Calculated properties

| compound | case | method | remark | E_v of SnSe₂ (vacuum level below the polar layer set to zero) [eV] | ΔE_C (SnSe₂ − polar layer) [eV] | SnSe₂ conduction band edge position versus the vacuum level outside the polar layer's bottom surface [eV] |
|---|---|---|---|---|---|---|
| vertical stack of monolayer SnSe₂ (top) and polar monolayer CuInP₂Se₆ (bottom) | SnSe₂(√3×√3)/polar layer(1×1), interlayer twist 30°, polar layer strained to commensurability, its Cu-free face at the interface, its dipole away from the interface | rev-vdW-DF2 | not checked against measurements | -5.722 | 0.147 | -4.962 |